Simulation summary

With DFT-r2SCAN, we obtain for a neutral vacancy on the aluminum sublattice (VAl) (next to 3 As and 1 Sb) in Al$_4$As$_3$Sb [Amm2, no. 38] (32 atoms/cell) a computed largest energy gap near the Fermi level of 0.965 eV and a computed occupied-unoccupied gap of 0.000 eV.

Calculations on MnNa$_2$Cl$_4$ [Pbam, no. 55] with DFT-HSE06 yield a computed largest energy gap near the Fermi level of 4.960 eV, a computed occupied-unoccupied gap of 4.960 eV and a largest local magnetic moment (spin contribution) of 4.559 μ_B.

With PBE0@PBE, we obtain for a neutral Te vacancy in Ge4TeSe3 [R3m] (32-atom cell) a computed largest energy gap near the Fermi level of 0.978 eV and a computed occupied-unoccupied gap of 0.978 eV.

With DFT (LDA), we obtain for a neutral vacancy on the germanium sublattice (VGe) in Mg$_2$GeSiO$_6$ [R3, no. 146] (40 atoms/cell) a computed largest energy gap near the Fermi level of 3.738 eV and a computed occupied-unoccupied gap of 0.000 eV.

Calculations on Cd$_3$S$_2$Te [P3m1, no. 156] (ε$_{biaxial}$ = -3%, strain plane (0001) in the ordered-cell basis) with DFT-HSE06 yield a computed largest energy gap near the Fermi level of 0.606 eV and a computed occupied-unoccupied gap of 0.606 eV.

Calculations on a 2D form of ZnH$_2$O$_2$ with HSE06@PBE yield a computed largest energy gap near the Fermi level of 4.259 eV and a computed occupied-unoccupied gap of 4.259 eV.

With HSE03, we obtain for Ba2ZrHfO6 [P4/mmm] a computed largest energy gap near the Fermi level of 4.475 eV and a computed occupied-unoccupied gap of 4.475 eV.

Calculations on neutral antisite tellurium on the selenium sublattice (TeSe) (site 5 of 5) in Cd$_6$Se$_5$Te [P3m1, no. 156] (36 atoms/cell) with DFT-HSE06 yield a computed largest energy gap near the Fermi level of 1.036 eV and a computed occupied-unoccupied gap of 1.036 eV.